First-principles data

Calculations on BaSrZn$_{3}$ (Cmcm, No. 63) with r2SCAN+rVV10 yield a size of the Sr NMR quadrupolar coupling C$_{Q}$ of 15.1 MHz and a position of the highest-frequency peak in the strontium NQR spectrum of 2.52 MHz.